Simulation summary

ferroelectric orthorhombic hafnium(IV) oxide, oxygen vacancy, at the O site with 4 Hf neighbors (average distance 2.18 Å), spin moment 0 μB in the +2 charge state and 1 μB in the +1 charge state, with the +1 charge state in a metastable structure by DFT-HSE06 -> transition level above valence band (+2/+1) 3.76 eV, transition level below conduction band (+2/+1) 2.33 eV
4H-carborundum, niobium-on-silicon substitution, k configuration on the Si sublattice, M(q = 0) = 1 μ_B, M(q = -1) = 2 μ_B by DD-r²SCAN -> transition level above valence band (0/-1) 2.94 eV, transition level below conduction band (0/-1) 0.56 eV
CN on S's site in free-standing monolayer 2H-MoS2 by DFT-HSE06 (remark: such values missed their lab check) -> transition level above valence band (+1/0) 0.89 eV, transition level below conduction band (+1/0) 1.33 eV, transition level relative to the vacuum level (+1/0) -5.49 eV, transition level above valence band (0/-1) 1.82 eV, transition level below conduction band (0/-1) 0.40 eV, transition level relative to the vacuum level (0/-1) -4.55 eV
wurtzite AlN (P63mc), interstitial Pt by DFT-HSE06 (remark: a lower state may be missing; not converged with the cell's size; spin-orbit coupling matters here, and is left out; less sure for a partly filled d or f shell; the host's gap may be too narrow; this method missed its lab check) -> transition level above valence band (0/-2) 5.21 eV, transition level below conduction band (0/-2) 0.38 eV
elemental silicon (Si), selenium–vacancy pair, total magnetic moment 2 μB for q = 0 and 1 μB for q = -1 by DFT-HSE06 (remark: the spin is unsure) -> transition level above valence band (0/-1) 1.03 eV, transition level below conduction band (0/-1) 0.11 eV
β-trisilicon tetranitride, bismuth-on-silicon substitution, total magnetic moment 0 μB for q = -1 and 1 μB for q = -2 by DFT-HSE06 (remark: it has rearranged away from the named sites) -> transition level above valence band (-1/-2) 4.85 eV, transition level below conduction band (-1/-2) 0.92 eV
α-quartz silicon(IV) oxide, iron-on-silicon substitution, charge-state-specific ground-state geometry by DFT-r2SCAN (remark: not checked against measurements) -> transition level above valence band (0/-1) 2.10 eV, pressure coefficient of the transition level's height above the valence band (0/-1) 37 meV/GPa, pressure coefficient of the transition level's depth below the conduction band (0/-1) 56 meV/GPa
substitutional OH on the Te site in a freestanding 2H-MoTe₂ monolayer by r²SCAN+rVV10 (remark: the same atoms are lower as another defect; such values missed their lab check) -> transition level above valence band (+1/0) 0.73 eV, transition level below conduction band (+1/0) 0.44 eV, transition level relative to the vacuum level (+1/0) -4.34 eV, transition level above valence band (0/-1) 1.19 eV, transition level below conduction band (0/-1) -0.02 eV, transition level relative to the vacuum level (0/-1) -3.89 eV